Simulation summary

crystal  symmetry  system  functional  remark  result
B₂O₇Sn₂  C2/m  -  HSE  -  calculated band gap 3.95 eV
Be₃₀La₂Si₃  P6̄  -  r²SCAN  -  magnetic moment 0.00 μB per atom
Co₂K₃N₄Ta  P1̄  -  GGA-PBEsol  -  density 4.13 g/cm³; energy above competing phases 123 meV/atom
Ru8PdPt  R3m  (0001) surface  r²SCAN  -  adsorption energy of whole H2 in r2SCAN -0.11 eV
Ge₆HgIn₁₄S₂₈  P1̄  (001)-oriented surface  r²SCAN  -  ionization energy 5.68 eV
GeSi3  Pmma  -  HSE  -  calculated least direct gap 0.87 eV; calculated band gap with spin-orbit coupling 0.83 eV
I₂O₁₄Zn₆  P1̄  -  r²SCAN  -  density 4.90 g/cm³; cohesive energy 3.22 eV/atom; states at Fermi level 0.282 per eV per atom
CoNbSi  P6̄2m  -  r²SCAN  -  shear modulus 123 GPa; Young's modulus 311 GPa
Mg₅PdRh₂  I4/mmm  (100)-oriented surface  RPA, on RPBE's structures  -  adsorption energy of CO in the RPA -1.74 eV
Ba₂F₂S  P3̄m1  -  r2SCAN+rVV10  -  bulk modulus 54 GPa
Cr₆FeMn₅N₁₂  P4mm  V(N)× defect, N-rich  r²SCAN  -  formation energy 0.61 eV
Ca₂O₄Ti  I4/mmm  (110)-oriented surface  r2SCAN+rVV10  may be polar  surface energy 2.89 J/m²
AgCuS₄SiZn  P2₁/c  (101)-oriented surface  r²SCAN  -  surface energy 0.37 J/m²
LuSeI  Pmmn  As on Se's site  the study of a defect (r2SCAN+rVV10, along one configuration coordinate)  relaxed again to a c axis 12% shorter than its try's  room-temperature width of the acceptor's emission band 0.38 eV; defect's Huang-Rhys factor 32.4
GdKO₂  R3̄m  -  r2SCAN+rVV10  -  volume 16.4 Å³ per atom
Ca2Cd15Al2Si6O32  P-1  -  r²SCAN  -  formation energy -2.16 eV per atom
B₄SnTa₄  Immm  -  r²SCAN  -  shear modulus 108 GPa; Young's modulus 274 GPa
Cs₄I₁₃OsPr₆  C2/m  (010)-oriented surface  r2SCAN+rVV10  -  surface energy 0.19 J/m²
CsHf₂P₃  P3̄m1  -  r2SCAN+rVV10  -  volume 23.2 Å³ per atom
Mo₅Re  P2₁/m  -  r²SCAN  -  magnetic moment 0.00 μB per atom
beryllium selenide  R3m  -  r²SCAN  -  magnetic moment 0.00 μB per atom
ClISn  Pmmn  -  HSE  -  calculated band gap 2.48 eV
strontium carbodiimide  I4/mcm  (112)-oriented surface  r²SCAN  -  ionization energy 4.19 eV
As₃GeN₄Sr₁₂  Pm  -  r²SCAN  -  bulk modulus 49 GPa